Computed values

The (001) face of monoclinic Pd$_{5}$B (palladium boride) [C2/m] was studied in r2SCAN meta-GGA, where its specific surface energy equals 1.39 J/m2.

Within HSE06 hybrid DFT, NdBr2Cl [Pm] (remark: 4f levels left out) is found to have a calculated smallest direct band-gap energy E$_{g}$,dir of 4.66 eV.

The (10-11) surface of HoRh3Ge7 [R-3c] was studied in r2SCAN+rVV10, where its specific surface energy equals 1.43 J/m2.

PrGeSi [I41md] was studied in r2SCAN, for the best-conducting or the mean polarisation, where its lowest plasmon energy (best-conducting or mean polarization) equals 14.45 eV.

orthorhombic DyMoC$_{2}$ (dysprosium molybdenum carbide) [Pnma] was studied in r2SCAN meta-GGA, where its ΔE$_{f}$ equals -0.39 eV/atom.

Within r2SCAN+rVV10, sulvanite-type Cu$_{3}$TaSe$_{4}$ [P-43m] is found to have a crystal density of 6.45 g/cm3, an energy relative to the most stable decomposition products of -67 meV atom⁻¹ and an E$_{coh}$ per atom of 4.51 eV/atom.

Within perturbation theory (r2SCAN), 3C-GaP is found to have a high-frequency dielectric constant ε$_{∞}$ used in the AMSET calculation of 9.3.

cubic intermetallic Fe$_{3}$Sn$_{7}$ [Im-3m] was studied in r2SCAN meta-GGA, where its bulk modulus equals 59 GPa.